{"formula": "NiAs-type chromium monotelluride", "case": "[11̄00]–[0001] shear strain: +5.4%", "xc": "LDA (VWN)", "density of electronic states g(E) within roughly 0.2 eV on either side of the Fermi level [states/eV per atom]": 0.680, "spin polarisation near the Fermi level [%]": 38.25, "max. atomic spin moment m_s [Bohr magnetons]": 3.493, "lab value": "unstrained CrTe (NiAs type, P63/mmc): ordered moment = 2.45 μB (for Cr)"}
{"formula": "TiNiSi₂", "sg": "P4/mmm, tetragonal", "xc": "DFT (PBEsol)", "lattice parameter a [Å]": 3.773, "c-axis length [Å]": 3.494, "density [g/cc]": 5.433, "average nearest-neighbor distance ⟨d_NN⟩ [Å]": 2.571}
{"formula": "tetragonal zirconium oxysulfide", "case": "+2% equibiaxial strain in (001), other strain components zero", "xc": "DFT (PBE)", "average nearest-neighbor distance ⟨d_NN⟩ [Å]": 2.404, "shortest O nearest-neighbour distance [Å]": 2.224, "longest O bond length in the first coordination shell [Å]": 2.224}
{"formula": "wurtzite SiGe", "sg": "P6₃mc, hexagonal", "xc": "GW (G0W0 from PBE)", "computed lowest direct bandgap [eV]": 0.802}
{"formula": "Pt₂Ni₂SiGe₃", "sg": "Pm, monoclinic", "xc": "DFT (PBE)", "computed E_g [eV]": 0.0}
{"formula": "Zr₆CN₅", "sg": "P2/m, monoclinic", "case": "+1.2% uniaxial strain parallel to [100]", "xc": "PET-OMat-S (machine-learned potential)", "average volume per atom [Å³/atom]": 12}
{"formula": "InAlPAs", "sg": "R3m, rhombohedral", "case": "+1% equibiaxial strain in (0001)", "xc": "GFN1-xTB (tight binding)", "ΔE vs. the undeformed cell [meV/atom]": 1.684, "mean biaxial stress (tension positive) [GPa]": 1.135}
{"formula": "PbGaAlTe₄", "sg": "I222, orthorhombic", "xc": "DFT (PBE)", "remark": "doubtful", "electron band mass [m_e]": 0.31}